Simulation summary

[r2SCAN with HSE06's shift] B59N30H11 glass (mass density 1.821 g cm⁻³) (remark: a learned potential made the glass; this method failed a lab check: refractive index): refractive index (633 nm) = 2.223